The (10-11) face of rhombohedral carbon (C) [R-3] (3.9 Å layer with hydrogen surface passivation) was studied in r2SCAN meta-GGA, where its z_max − z_min of the non-H nuclei in the slab equals 3.088 Å and its shortest distance between non-H atoms equals 1.454 Å.
Within DFT (PBEsol), the (100) surface of Si3GeSn2 [Imm2] (8.2 Å film, hydrogen-capped) is found to have a z_max − z_min of the non-H nuclei in the slab of 6.282 Å and a shortest distance between non-H atoms of 2.339 Å.
a (001)-oriented orthorhombic ordered Si0.5Ge0.5 surface [Pmma] (16.5 Å layer with hydrogen surface passivation) was studied in DFT-LDA, where its z_max − z_min of the non-H nuclei in the slab equals 15.00 Å and its shortest distance between non-H atoms equals 2.351 Å.
Within DFT (PBE), the (100) surface of SnSi3 [Pmma] (8.0 Å film, hydrogen-capped) is found to have a z_max − z_min of the non-H nuclei in the slab of 6.474 Å and a shortest distance between non-H atoms of 2.359 Å.